When OSiO adspecies on the Si termination of NbSi₂(101̄2) is calculated with rev-vdW-DF2, the nearest-neighbour O_ads–Si_surf distance is 1.73 angstrom, the nearest-neighbour O_ads–Nb_surf distance is 2.33 angstrom, the minimum Si(ads)-Si(surf) bond distance is 2.92 angstrom, the nearest-neighbour Si_ads–Nb_surf distance is 3.08 angstrom and the max. O-Si bond length (adsorbate) is 1.76 angstrom.
When the N_O–Vac_O pair in B4 OZn (charge +1, atom: O with 4 Zn at 1.89 to 2.02 Å, 3.2 Å from the defect) is calculated with r2SCAN, the ground-state Bader charge of O is -1.26 e and the Bader charge difference Δq of O (defective minus pristine crystal) is 0.01 e.
We ran ωB97M-V with measured sublimation enthalpies on the reaction Zn(C2H5)2(g) + MoO2Cl2(g) → Mo(s) + ZnCl2(g) + C2H6(g) + 2 CO(g) + 2 H2(g) (remark: this method missed its lab check) and found that its ΔH_298K for the reaction is -0.57 eV.
When an O atom (bonded to 1 In and 2 Ga; 3.98 Å from the defect) at interstitial H (charge +1; as a hydroxyl; nearest metals Ga at 2.5 Å, Ga at 2.5 Å, Ga at 2.7 Å, Ga at 3.3 Å and Ga at 3.5 Å) in non-crystalline In-Ga oxide of metal composition In:Ga = 1:2 is calculated with r2SCAN (remark: such values missed their lab check; a learned potential made the glass), the ¹⁷O quadrupolar coupling constant C_Q is 4.88 MHz and the η_Q is 0.76.
We ran PBEsol on S occupying Ni sites at the coincidence-lattice interface of NiAl(110) against Ta-terminated TaN(0001) (WC structure) (1 solute per 1.51 nm², 13:20 surface unit cell match, twist angle 16.1°, TaN strain 1.5% and -0.6%) (remark: not checked against measurements; an idealized interface, with no sites tried inside the TaN) and found that its energy change on moving the solute from a substitutional site in bulk NiAl to the most stable segregation site is -2.00 eV.
We ran ωB97X-D3(BJ) on gaseous InBr3(py) (name: tribromo(pyridine)indium) and found that its stockholder (Hirshfeld) charge on In is 0.45 e, its Hirshfeld atomic charge of each Br is -0.26 e and its Hirshfeld charge on the pyridine ligand is 0.31 e.
We ran rev-vdW-DF2 on the reaction CNC* → CN* + C* on Co(0001) (remark: not checked against measurements) and found that its surface reaction energy ΔE, each adsorbate in its own cell is -0.65 eV.
When an O atom (of a hydroxyl; neighbours Zn at 2.03 Å (which has 4 O), Zn at 2.09 Å (4 O), In at 2.15 Å (5 O); H at 0.980 Å; 0.98 Å from the defect) at interstitial H (charge +1; as a hydroxyl; nearest metals Zn at 2.4 Å, In at 2.5 Å, Zn at 2.8 Å, Zn at 2.9 Å and Ga at 3.2 Å) in low-density a-InGaZnO₄ model with ρ = 4.75 g·cm⁻³ is calculated with r2SCAN with half a core hole (remark: such values missed their lab check; a learned potential made the glass; includes a lasting rearrangement of the glass), the O K-edge absorption onset shift relative to the same atom without the defect is 1.95 eV and the O K-edge absorption centroid shift relative to the same atom without the defect is 1.21 eV.
We ran r2SCAN-D4/SMD//B3LYP-D4 with 12 explicit outer waters on the aqueous half-reaction [Cu(C2O4)2(H2O)]²⁻ + e⁻ ⇌ [Cu(C2O4)2]³⁻ + H2O (ligand, in any protonation state: oxalate) (remark: the method's mean absolute error on like measurements is 0.30 V) and found that its standard half-cell reduction potential versus SHE is -0.69 V.
We ran r2SCAN+rVV10//rev-vdW-DF2 on the dissociation step *CHC → *CH + *C on the (110) facet of CoAl terminated by both Al and Co (remark: the same calculation in rev-vdW-DF2 missed its lab check; the slab's lower magnetic state isn't used) and found that its transition-state energy relative to the adsorbed reactant is 1.52 eV.
When an O atom (bonded to 4 Zn; 3.55 Å from the defect) at an O vacancy holding one H (charge +1; as H on metal; the missing O was bonded to 1 In and 3 Zn; nearest metals Zn at 1.9 Å, Zn at 2.0 Å, In at 2.3 Å, Zn at 2.4 Å and Zn at 3.1 Å) in non-crystalline In-Zn oxide of metal composition In:Zn = 1:3 is calculated with LAK on r2SCAN geometries (remark: such values missed their lab check; a learned potential made the glass), the ¹⁷O quadrupolar coupling constant C_Q is 0.97 MHz.
We ran ωB97M-V//r2SCAN+rVV10 on (3-aminopropyl)triethoxysilane adsorbed on hydroxylated monoclinic HfO2(-111), with 2.3 terminal OH and 2.3 bridging OH per nm² (molecular adsorbate, areal density 0.76 nm⁻²) (remark: not checked against measurements; partly dissociated, with a bond stretched by over 18%; a bond of the surface opens) and found that its electronic adsorption energy ΔE_ads, exothermic negative is -2.98 eV.